Computed values

Q: What does DFT (r2SCAN) give for NaLi3N4 (Pm, #6)?
A: The formation energy from the elements is -0.30 eV per atom.